formula, space group, system, method, remark, result
chalcopyrite cadmium silicon arsenide, -, "Y-on-Cd substitution (Y_{Cd}), 1 in every 8 substituted", GGA-PBEsol, doubtful, net spin magnetic moment per cell 0.236 Bohr magnetons; largest single-site spin moment (m_max) 0.036 Bohr magnetons
NbRuGe, P-6m2, "(11-20) surface, 8.5 Å film", GGA-PBEsol, -, DOS near EF (about ±0.2 eV) 0.889 states/eV per atom
Nb-Ir-Zn compound Nb5Ir4Zn, "P4/mmm, no. 123", "Sc-on-Nb substitution (Sc_{Nb}) (site 2 of 3), 1 in every 20 substituted", BEEF-vdW, -, DOS near EF (about ±0.4 eV) 0.833 states/eV per atom
sodium rhodium selenide (NaRhSe2), "R-3m, no. 166", "(11-20) surface, film thickness 7.6 Å", DFT-LDA, doubtful: the gap is so narrow that the bands may be crossed or inverted, calculated lowest direct band-gap energy E_dir 0.166 eV